DFT results

Compound  Method  Remark  Reaction energy (each species adsorbed separately) [eV]
the reaction CHCHCCH2O* → CCHCCH2O* + H* on Ru(10-11)  rev-vdW-DF2  not checked against measurements  -0.13